Simulation summary

PET-OMAD-S (machine-learned potential) gives intermetallic Sr4Ag in Fdd2, #43 an enthalpy of formation of -0.06 eV/atom.
PBEsol gives ordered SrTe0.75Se1.25 in P1, #1 an enthalpy of formation of -1.24 eV/atom.
SevenNet-l3i5+D3(BJ) (machine-learned potential) predicts that NaTlO2 (sodium thallium oxide) in I41/amd, #141 has an enthalpy of formation of -1.16 eV/atom.
optPBE-vdW predicts that BaMn2C2 (barium manganese carbide) in I4/mmm, #139 (remark: doubtful: it includes the strain energy of another functional's geometry) has an enthalpy of formation of -0.16 eV/atom.
HSE06 predicts that intermetallic Ca3Mg4 in P63/m, #176 (remark: doubtful: it includes the strain energy of another functional's geometry) has an enthalpy of formation of -0.01 eV/atom.
r2SCAN predicts that Ba2Au3Zn4Ge (barium gold zinc germanide) in P-4m2, #115 has an enthalpy of formation of -0.49 eV/atom.
MACE-MPA-0 (machine-learned potential) gives Zr2TiCo2Si3 (zirconium titanium cobalt silicide) in Cmc21, #36 an enthalpy of formation of -0.84 eV/atom.
MACE-MPA-0 (machine-learned potential) predicts that NbHf3CN2 in Imm2, #44 has an enthalpy of formation of -1.23 eV/atom.
r2SCAN+SOC predicts that ZrGe in Cmcm (remark: doubtful: it includes the strain energy of another functional's geometry) has an enthalpy of formation of -0.87 eV/atom.
SevenNet-0 (machine-learned potential) gives intermetallic BaGa in I4/mmm, #139 an enthalpy of formation of -0.42 eV/atom.
r2SCAN gives intermetallic Pd3Au3Cu2 in Immm, #71 an enthalpy of formation of -0.14 eV/atom.
SevenNet-l3i5+D3(BJ) (machine-learned potential) gives LaAlTa2O8 (lanthanum aluminum tantalum oxide) in P2, #3 an enthalpy of formation of -3.01 eV/atom.
PBEsol predicts that GaAlCl4 in P21/c has an enthalpy of formation of -1.31 eV/atom.
PBEsol gives Zr6ZnBiSb (zirconium zinc bismuth antimonide) in P-6, #174 an enthalpy of formation of -0.48 eV/atom.
optPBE-vdW predicts that intermetallic Y8Zn2In in C2/m, #12 (remark: doubtful: it includes the strain energy of another functional's geometry) has an enthalpy of formation of -0.23 eV/atom.
PBEsol predicts that InAu2Sb (indium gold antimonide) in Pmmn, #59 has an enthalpy of formation of -0.16 eV/atom.
PET-OMat-S (machine-learned potential) gives HgBiAs (mercury bismuth arsenide) in P3m1, #156 (remark: doubtful: it relaxed to a cell whose proportions differ from the given one's by over 8%) an enthalpy of formation of 0.05 eV/atom.
MACE-MPA-0 (machine-learned potential) predicts that Cs2PbO2 (cesium lead oxide) in P-1, #2 has an enthalpy of formation of -1.34 eV/atom.
MS-PBEl predicts that intermetallic Pt2Ga2Al in P-3m1, #164 (remark: doubtful: it includes the strain energy of another functional's geometry) has an enthalpy of formation of -0.81 eV/atom.
PBEsol gives Sc2Te3 in R-3c an enthalpy of formation of -1.19 eV/atom.
MACE-MPA-0 (machine-learned potential) predicts that intermetallic Fe5Al6 in Immm, #71 has an enthalpy of formation of -0.29 eV/atom.
PBEsol gives intermetallic Rh6Ni5 in P-1, #2 an enthalpy of formation of 0.04 eV/atom.
r2SCAN predicts that intermetallic Co2Cu2Ag3Al in P4mm, #99 has an enthalpy of formation of 0.14 eV/atom.
r2SCAN+D3(BJ) gives intermetallic Pd5Zn in P-62m, #189 an enthalpy of formation of -0.22 eV/atom.